With r2SCAN+rVV10, we obtain for B2BaSe4 (Cc) (300 K) a frequency below which heat is carried in 100 nm grains (50%) of 38 cm-1 and a frequency below which heat is carried in 100 nm grains (90%) of 207 cm-1.
Calculations on N4SrWZn2 (I-42m) (600 K) with r2SCAN meta-GGA yield a frequency below which heat is carried in 100 nm grains (50%) of 70 cm-1 and a frequency below which heat is carried in 100 nm grains (90%) of 162 cm-1.
With r2SCAN+rVV10, we obtain for Y2MnSe4 (Fd-3m) (at 300 K) a frequency below which heat is carried in 100 nm grains (50%) of 49 cm-1 and a frequency below which heat is carried in 100 nm grains (90%) of 138 cm-1.
Calculations on PtSeS (P21/m) (at 300 K) with r2SCAN+rVV10 yield a frequency below which heat is carried in 100 nm grains (50%) of 84 cm-1 and a frequency below which heat is carried in 100 nm grains (90%) of 139 cm-1.
With r2SCAN meta-GGA, we obtain for Ga4MgO7 (C2/c) (300 K) a frequency below which heat is carried in 100 nm grains (50%) of 94 cm-1 and a frequency below which heat is carried in 100 nm grains (90%) of 253 cm-1.
Calculations on Zr2Pd2GaSb (I-42d) (at 300 K) with r2SCAN meta-GGA yield a frequency below which heat is carried in 100 nm grains (50%) of 84 cm-1 and a frequency below which heat is carried in 100 nm grains (90%) of 146 cm-1.
Calculations on NdO6Sr2Ta (P21/c) (300 K) with r2SCAN meta-GGA yield a frequency below which heat is carried in 100 nm grains (50%) of 66 cm-1 and a frequency below which heat is carried in 100 nm grains (90%) of 291 cm-1.
With r2SCAN meta-GGA, we obtain for LaMnN2 (Pmmn) (300 K) a frequency below which heat is carried in 100 nm grains (50%) of 114 cm-1 and a frequency below which heat is carried in 100 nm grains (90%) of 351 cm-1.